PET-OMAD-S (machine-learned potential) run on wurtzite BeO in P6_3mc, no. 186 finished: G_VRH = 143.1 GPa, VRH Young's modulus = 349.6 GPa, elastic modulus C11 = 413.7 GPa, elastic modulus C12 = 125.4 GPa, elastic modulus C13 = 82.49 GPa, elastic modulus C33 = 476.7 GPa [observed: shear modulus = 145 GPa (ceramic, sample density 2.84 g/cm3, not fully dense), Young's modulus = 310 GPa (ceramic), C11 = 460.6 GPa (wurtzite, 298 K, ultrasonic), C12 = 126.5 GPa (wurtzite, 298 K, ultrasonic), C13 = 88.48 GPa (wurtzite, single crystal, 298 K, adiabatic), C33 = 494 GPa (bromellite, 298 K)]
GGA-PBEsol run on scandium aluminum phosphide ScAlP2 in P-4m2, no. 115 (remark: doubtful) finished: low-frequency dielectric constant = 12.6
GGA-PBE run on NaPCO in R3m, no. 160 (remark: doubtful: it relaxed to a cell whose proportions differ from the given one's by over 8%) finished: ΔHf = -0.53 eV/atom
r²SCAN run on zinc-blende ZnSe, -2.4% uniaxial strain along [001] finished: E_strain = 2.128 meV/atom, uniaxial stress (tension positive) = -1.196 GPa